According to r²SCAN+rVV10, Sc3In3HfSe8 (R-3m) has a total DOS at the Fermi energy calculated with SOC of 0.01 per eV per atom. According to DFT (r2SCAN), CaTaRu2 (P4/mmm, #123) has a total DOS at the Fermi energy calculated with SOC of 0.40 per eV per atom and a spin-orbit-corrected cohesive energy E_coh of 5.67 eV atom⁻¹.